* hydroxylated (-111) surface of monoclinic HfO₂ with 2.3 terminal OH/nm² and 2.3 bridging OH/nm², band of the C-C stretch of CH bonded to two C and Ru (mixed with the bend of CH bonded to two C and Ru; 3 modes per cell) at the reacting site after the step O-H* + Ru(EtCp)(dmpd) → O-Ru(EtCp)* + Hdmpd (dmpd = 2,4-dimethylpentadienyl), A_cell = 1.3 nm²: r2SCAN+rVV10 (remark: such values missed their lab check in r2SCAN+rVV10; the product may have lower forms) harmonic wavenumber (intensity-weighted mean) 1395 cm-1, harmonic wavenumber with D in place of H 1328 cm-1
* hydroxylated (101) face of α-cristobalite SiO₂ with 4.9 OH nm⁻² present as single silanols, band of the O-H stretch of OH bonded to Hf and Si (one mode per cell) at the reacting site after the step O-H* + Hf(OiPr)4 → O-Hf(OiPr)3* + iPrOH, A_cell = 1.6 nm²: rev-vdW-DF2 (remark: not checked against measurements; the product may have lower forms) infrared intensity (per cell, field normal to the surface) 7.5 km/mol